When Sr₃Tl₆AsP₅ (space group #8) is calculated with DFT (LDA) (remark: doubtful: it includes the strain energy of another functional's geometry), the formation energy is -0.41 eV/atom.

When Hf₃Pd₃BiSb₂ (space group #189) is calculated with DFT (r2SCAN) (remark: doubtful: the cell and its end members may not have kept one structure), the energy of mixing from HfPdSb and HfPdBi in the P-62m structure is -18.17 meV/atom.

We ran PET-OMAD-S+D3(BJ) (machine-learned potential) on neutral V(Te) (site 1 of 5) in Sb₆STe₈ (space group #8) (supercell size: 30 atoms, reference: pure elements) and found that its formation energy is 1.40 eV.

We ran hybrid DFT (HSE06) on neutral Au(S) in RbAuZnS₂ (space group #67) (30 atoms/cell) and found that its theoretical widest gap near the Fermi level is 1.391 eV and its theoretical gap between filled and empty levels is 0.000 eV.

We ran DFT (r2SCAN) on RbWCl₆ (space group #166) and found that its lattice constant a is 9.522 Å, its lattice constant c is 8.589 Å, its density is 3.561 g/cm³, its mean distance to the nearest neighbour is 2.476 Å and its mean distance from W to its 6 nearest neighbours is 2.329 Å.

We ran DFT (PBEsol) on the (100) surface of LuFe₂Si₂ (space group #139) (5.8 Å thin film) and found that its net magnetic moment is 0.41 μB/atom.

We ran hybrid DFT (HSE06) on a slab cut parallel to the (10-10) plane of Mo₂GaC (thickness ≈ 8 Å) and found that its work function is 4.21 eV.

When the (100) surface of YCu₄Zn₂ (space group #139) (15.9 Å thin film) is calculated with DFT (r2SCAN), the mean distance to the nearest neighbour is 2.480 Å, the distance between the film's outermost nuclei is 15.00 Å and the shortest distance between two atoms is 2.371 Å.

We ran DFT (PBEsol) on Cd(Pd) (site 4 of 4) in Sc₃Pd₇ (space group #2) (1-in-21 replacement) and found that its substitution energy is 0.50 eV.

We ran MACE-MPA-0 (machine-learned potential) on spinel CdAl₂O₄ and found that its shear modulus (Hill average) is 64.20 GPa, its Young's modulus (Hill average) is 170.6 GPa, its elastic constant C11 is 206.1 GPa, its elastic constant C12 is 146.4 GPa, its elastic constant C44 is 106.5 GPa and its Poisson's ratio (Hill average) is 0.329.

We ran LAK on Zr substituting for Ga in chalcopyrite AgGaS2 (space group I-42d) (25% Zr) and found that its net spin moment of the cell is 1 μB and its largest spin moment on one atom is 0.595 μB.

We ran DFT (r2SCAN) on Pb(Zn) in kesterite-type Cu₂ZnGeS₄ (1-in-5 replacement) and found that its substitution energy is 1.96 eV.

We ran Stillinger-Weber (force field) on CdHg₂S₃ (space group #9) and found that its volume is 25.0 Å³/atom.

We ran r2SCAN+SOC on Hf3ZrBi2P2 (space group P3m1) and found that its density of states within about 0.4 eV of the Fermi level is 0.285 states/eV per atom.

When the (110) surface of CaLa₄Ag₅ (space group #123) (5.2 Å thin film) is calculated with BLYP, the work function is 1.68 eV.

When PbSn₂HgSe₄ (space group #10) is calculated with DFT (r2SCAN), the lattice constant a is 7.343 Å, the lattice constant b is 4.239 Å, the lattice constant c is 7.356 Å, the density is 7.424 g/cm³, the mean distance to the nearest neighbour is 2.975 Å and the mean distance from Hg to its 6 nearest neighbours is 3.000 Å.